Calculated properties

RPBE run on hexagonal Na6MnTe4 (P6_3mc), ferromagnetic finished: magnetic moment = 0.5 μ_B/atom
LDA run on trigonal WReS3Se (P3m1) finished: magnetic moment = 0.1 μ_B/atom
PBE run on Nb2WVO8 (C2/m), +0.8% biaxial strain in the (100) plane (remark: not the ground state) finished: magnetic moment = 0.2 μ_B/atom
PBE+U run on K4Mn3O6 (P-1) finished: magnetic moment = 0.0 μ_B/atom
PBE+D3(BJ) run on ZrVS4 (P-6m2), -0.5% biaxial strain in the (0001) plane finished: magnetic moment = 0.1 μ_B/atom
PBE run on rhombohedral Na2LiOs2O6 (R-3) finished: magnetic moment = 0.1 μ_B/atom
PBE run on orthorhombic Fe3Pt3Pd2Ni4 (Pmm2), sheared by +1.12% between the [010] and [100] axes finished: magnetic moment = 1.1 μ_B/atom
PBE+U run on trigonal KBa2V3O9 (P-3m1) finished: magnetic moment = 0.0 μ_B/atom
LDA run on Co (I-43m) finished: magnetic moment = 1.6 μ_B/atom; vs measured: Co (P63/mmc): saturation moment per atom 1.716 μB (saturation value at 0 K)
r2SCAN run on K2Fe2Ta4O13 (C2/m) finished: magnetic moment = 0.4 μ_B/atom
PBE run on cubic TaCo2Ag (Fm-3m), keeping the TaRu2Ag lattice finished: magnetic moment = 0.0 μ_B/atom
LAK run on cubic Ba2SrIrO6 (Fm-3m) finished: magnetic moment = 0.3 μ_B/atom